We ran PET-MAD-S 1.6 (machine-learned potential) on Co4Hf4Si7 in I4/mmm (-3% (001) biaxial strain, out-of-plane dimension fixed) and found that its energy relative to the unstrained cell is 36.78 meV/atom and its mean in-plane stress, positive in tension is -15.66 GPa.
When ordered Sn0.25Ge0.75O2 in Cmmm (uniaxially strained by -1.2% along [010]) is calculated with PET-OMat-S (machine-learned potential), the volume is 10.4 Å³/atom.
When ordered Mg2BiBr0.5Cl0.5 in P2/m is calculated with PET-OMat-S (machine-learned potential) (remark: doubtful: the cells may differ in a second way, such as a distortion that only some of them made, so their differences needn't come from the stated change), the bulk modulus is 28 GPa.
Experimentally, Co (P63/mmc) has a saturation moment per atom of 1.715 μB (hexagonal, near 0 K). When hcp Co in P63/mmc is calculated with GGA-PBE, the magnetic moment is 1.62 μB/atom.
When LaBiO3 in R3c (+1% uniaxial strain along [0001]) is calculated with LDA, the volume is 16.5 Å³/atom.
When a 2D form of BiIO (uniaxially strained by +3% along a shortest lattice vector, transverse dimensions unchanged) is calculated with LDA, the electron affinity is 5.12 eV.
We ran GGA-PBEsol on ordered ZnS0.4Te0.6 in R3m (uniaxially strained by -2.25% along [1-100]) and found that its energy relative to the unstrained cell is 2.796 meV/atom and its uniaxial stress, positive in tension is -1.631 GPa.
We ran r²SCAN on SnSb2Se2Te2 in R-3m (+1.6% biaxial strain in the (0001) plane, other dimensions held) and found that its mean distance to the nearest neighbour is 2.996 Å, its shortest distance from Sb to its first shell of neighbours is 3.016 Å and its longest distance from Sb to its first shell of neighbours is 3.254 Å.